Computed values

Calculations on zircon-type ScVO4 (space group I4_1/amd, No. 141) with DFT-r2SCAN yield a shear elastic modulus of 47 GPa and a modulus of elasticity in tension of 129 GPa.

Calculations on BaZrN2 (space group P4/nmm) with r2SCAN+rVV10 yield a shear elastic modulus of 43 GPa and a modulus of elasticity in tension of 114 GPa.

With DFT-r2SCAN, we obtain for rhombohedral ordered ZnSe0.25S0.75 (space group R3m, No. 160) a shear elastic modulus of 34 GPa and a modulus of elasticity in tension of 89 GPa.

Calculations on tetragonal ZnCN2 (space group I-42d, No. 122) with DFT-r2SCAN yield a shear elastic modulus of 24 GPa and a modulus of elasticity in tension of 65 GPa.